Simulation summary

## Sn₂GeTe₃ (space group P3̄m1), +2.4% uniaxial deformation along [11̄00]
LDA results
volume: 29 Å³ per atom